Calculated properties

* Nb8Zn2C4AsP (Imm2, orthorhombic): vdW-DF3-opt1 (remark: doubtful: it includes the strain energy of another functional's geometry) formation enthalpy -0.62 eV/atom
* Mg4SnSe2STe2 (Pm, monoclinic): HSE06 (remark: doubtful: it includes the strain energy of another functional's geometry) excess enthalpy over a mechanical mixture of R3m Mg4SnS3Te2 and R3m Mg4SnSe3Te2 4.118 meV atom⁻¹
* Hf3RhS6 (R-3, rhombohedral), (11-20) slab, 12.1 Å thick layer: r²SCAN workfunction 5.04 eV
* TaW2S4Se2 (Cm, monoclinic), point defect V_Se^× (next to 1 Ta and 2 W), supercell size: 27 atoms, reference: pure elements: PBEsol (remark: doubtful: it includes the strain energy of another functional's geometry) defect formation enthalpy ΔH_f 2.91 eV
* InGaSe2 (Imm2), sheet, 1 layer: LDA theoretical band gap 1.50 eV
* PrCo2Si2 (I4/mmm): LDA+U DOS within ~0.2 eV of E_F 3.374 states/eV per atom, spin polarisation near the Fermi level 41.93 %, max. atomic spin moment m_s 0.463 μ_B
* fluorite-type Sn2Pt (Fm-3m, No. 225), rhenium-on-tin substitution, site fraction 1/16: LDA (remark: doubtful: it includes the strain energy of another functional's geometry) ΔE_sub 3.05 eV
* Nb2Mo2O11 (R-3m, rhombohedral), sheet, 2-layer: HSE12 theoretical band gap 4.11 eV
* PtGeSb (P21/c, monoclinic), (010) slab, 6.4 Å thick layer: HSE06 (remark: doubtful: it includes the strain energy of another functional's geometry) specific surface energy 1.03 J/m^2
* Y6AsN2S2 (C2/m, monoclinic): r²SCAN atomic volume 20.4 Å³/atom
* PtPdAgB (R3m, rhombohedral), (11-20) slab, 4.6 Å thick layer: HSE06 (remark: doubtful: it includes the strain energy of another functional's geometry) specific surface energy 1.42 J/m^2
* Hf2ZrN2 (R3m), (11-20) surface, 9.6 Å film: HSE12s (remark: doubtful: it includes the strain energy of another functional's geometry) specific surface energy 2.37 J/m^2
* YFe4As2 (P42/mnm), (100) surface, 3.6 Å film: PBEsol+SOC DOS within ~0.2 eV of E_F 0.894 states/eV per atom, max. atomic spin moment m_s 2.437 μ_B, maximum on-site orbital magnetic moment (absolute value) 0.067 μ_B
* In3Ga5N4As4 (P3m1, trigonal): r²SCAN lattice parameter a 3.701 Å, cell length c 24.82 Å
* ytterbium dibromide (YbBr2) (Pbcn, orthorhombic), point defect La_Yb, substitution level 1/8: r²SCAN (remark: doubtful) lattice parameter a 6.612 Å, unit-cell parameter b 8.213 Å, cell length c 7.312 Å, avg. dopant–NN distance (6 neighbors) 3.028 Å, volumetric strain based on volume per atom 1.399 %
* CuGaGe (F-43m, cubic): r²SCAN lattice parameter a 5.799 Å
* Ga2BN2P (Imm2, orthorhombic), (100) slab, 6.4 Å thick layer: HISS theoretical minimum vertical band gap 3.260 eV
* La2PdNi3As4 (P-4m2): r²SCAN+rVV10 DOS within ~0.4 eV of E_F 0.466 states/eV per atom
* La2VIr4Si3 (P-4m2, tetragonal), point defect Ga_Si (5-fold site), substitution level 1/9: OFR2 (remark: doubtful: it includes the strain energy of another functional's geometry) ΔE_sub 0.82 eV
* Mg12S10TeSe (C2, monoclinic): r²SCAN formation enthalpy -1.58 eV/atom
* Sc3ZrGe2C2 (P3m1): HSE06 DOS within ~0.4 eV of E_F 0.208 states/eV per atom
* In4GaAs5 (I-4, tetragonal), point defect V_As^× (next to 4 In), 40-atom supercell: PBEsol theoretical largest eigenvalue gap in the neighborhood of the Fermi level 0.462 eV, theoretical HOMO-LUMO gap 0.000 eV [measured: Ga0.2In0.8As (alloy, F-43m): band gap = 0.51 eV (film, 300 K, direct, epitaxial single crystal on (100) GaAs, n = 1e17 to 1e18 cm-3, electroreflectance)]
* L10 VIr (P4/mmm), Ta substituting for V, 1 in 16: LDA (remark: doubtful: it includes the strain energy of another functional's geometry) ΔE_sub -0.19 eV
* HfZrMo (I4mm, tetragonal), (100) slab, 6.7 Å thick layer: PBEsol (remark: doubtful: the cells may differ in a second way, such as a distortion that only some of them made, so their differences needn't come from the stated change) specific surface energy 2.17 J/m^2